## Co in Fm-3m, no spin
PW91 results
remark: doubtful: it includes the strain energy of another functional's geometry
E − E(FM start): 167.6 meV per Co atom

## CoPd in P4/mmm, spins alternating (100) planes
PBEsol results
remark: doubtful: it includes the strain energy of another functional's geometry
E − E(FM start): 162.3 meV per Co atom

## Co3PdB2 (cobalt palladium boride) in Fmm2, No. 42, without spin polarization
r2SCAN results
remark: doubtful: it includes the strain energy of another functional's geometry
E − E(FM start): 240.1 meV per Co atom

## LaCoO3 in Imma, no spin
PBE+U results
remark: doubtful: it includes the strain energy of another functional's geometry
E − E(FM start): 23.70 meV per Co atom